Computed values

threefold-coordinated Ga with a dangling bond, bonded to two As and one O, near the interface of Al2O3 on the Ga-terminated GaAs(001) surface, 0.8 Å into the GaAs from interface 1, the upper cation-terminated (001) face of GaAs against Al2O3, total charge 0, reaction: among the atoms of Ga-H + H′2, a step that breaks Al-H and H-H and forms Ga-H and H-H / r2SCAN+rVV10 (remark: one path at one site in one model; a more direct path may be much lower; the start was held apart, and is no minimum; a doubtful saddle; no saddle lies above both ends; not checked against measurements) / activation barrier in the forward direction 0.00 eV
near-interface Ge dangling bond with three Ge–Si back bonds in the SiO2/unstrained Si0.75Ge0.25(001) system, 0.5 Å into the Si0.75Ge0.25 from interface 2, total charge 0, reaction: Ge• + H2O → Ge-OH + H / r²SCAN (remark: one path at one site in one model; the released atom ends up bonded, not free; the reactants have a lower arrangement; not checked against measurements) / activation barrier in the forward direction 0.94 eV / energy of the final state relative to the initial state 0.26 eV
a Ga dangling bond (backed by three N) near the interface of SiO2 on GaN(1-100), 0.7 Å into the GaN from interface 1, total charge +1, reaction: Ga-H + H on an anion → bare Ga + H2 / r²SCAN (remark: one path at one site in one model; the H2 is bound to the site; not checked against measurements) / activation barrier in the forward direction 0.21 eV
a regular Al-O bond near the interface of amorphous Al2O3 on SnO(001), 0.4 Å into the amorphous Al2O3 from interface 1, total charge 0, reaction: Al-O + H2 → Al-H + H-O / HISS (remark: one path at one site in one model; an end point may not be fully relaxed; may include a change elsewhere in the stack; not checked against measurements) / activation barrier in the forward direction 0.38 eV
a Ga dangling bond (backed by three As) near the interface of Al2O3 on In0.5Ga0.5As(110), 1.2 Å into the In0.5Ga0.5As from interface 1, the upper (110) face of In0.5Ga0.5As against Al2O3, total charge 0, reaction: Ga-H + H′2 → Ga-H′ + HH′ / HSE (remark: one path at one site in one model; not checked against measurements) / activation barrier in the forward direction 0.70 eV / barrier height for the reverse reaction 1.17 eV / energy of the final state relative to the initial state -0.47 eV
an N vacancy near the interface of pseudomorphic Al0.25Ga0.75N on GaN(0001), 3.5 Å into the Al0.25Ga0.75N from interface 1, the Ga face, (0001), of GaN against Al0.25Ga0.75N, total charge +2, reaction: H in the N vacancy → the vacancy + H on a nearby anion / r²SCAN (remark: one path at one site in one model; not checked against measurements) / activation barrier in the forward direction 2.17 eV / barrier height for the reverse reaction 0.73 eV / energy of the final state relative to the initial state 1.44 eV
Si dangling bond back-bonded to two Si and one O near the HfSiO4/Si(001) interface, 0.7 Å into the Si from interface 1, the upper (001) face of Si against HfSiO4, total charge 0, reaction: Si• + HF → Si-F + H / r2SCAN+rVV10 (remark: one path at one site in one model; the released atom ends up bonded, not free; not checked against measurements) / activation barrier in the forward direction 0.98 eV / barrier height for the reverse reaction 1.82 eV / energy of the final state relative to the initial state -0.85 eV
vacant O site near the boundary between non-crystalline La2O3 and non-crystalline SiO2, 5.9 Å into the amorphous SiO2 from interface 1, total charge 0, reaction: Si-Si + H2 → Si-H + H-Si / r2SCAN+rVV10 (remark: one path at one site in one model; not checked against measurements) / activation barrier in the forward direction 1.96 eV / barrier height for the reverse reaction 2.61 eV / energy of the final state relative to the initial state -0.66 eV
an O vacancy near the interface of amorphous HfO2 on monolayer WS2, 6.1 Å into the amorphous HfO2 from interface 1, total charge 0, reaction: the O vacancy + H2 → 2 H on its cations / HISS (remark: one path at one site in one model; the H2 is bound to the site; not checked against measurements) / activation barrier in the forward direction 0.16 eV / barrier height for the reverse reaction 1.90 eV / energy of the final state relative to the initial state -1.74 eV
oxygen vacancy (V_O) in the vicinity of the GeO2/Ge(001) interface, 5.1 Å into the amorphous GeO2 from interface 2, total charge 0, reaction: Ge-Ge + HF → Ge-F + H-Ge / RPBE (remark: one path at one site in one model; may include a change elsewhere in the stack; not checked against measurements) / activation barrier in the forward direction 1.15 eV / barrier height for the reverse reaction 1.64 eV / energy of the final state relative to the initial state -0.49 eV
an N vacancy near the interface of Si3N4 on the polar faces of Al0.25Ga0.75N, 5.8 Å into the Al0.25Ga0.75N from interface 2, the N face, (000-1), of Al0.25Ga0.75N against Si3N4, total charge +2, reaction: H in the N vacancy → the vacancy + H on a nearby anion / r²SCAN (remark: one path at one site in one model; not checked against measurements) / activation barrier in the forward direction 2.16 eV
Si2N• center near the Si3N4/Si(001) interface, 3.0 Å into the amorphous Si3N4 from interface 1, total charge 0, reaction: N-H → bare N + H on a nearby anion / HISS (remark: one path at one site in one model; not checked against measurements) / activation barrier in the forward direction 2.15 eV / barrier height for the reverse reaction 1.21 eV / energy of the final state relative to the initial state 0.94 eV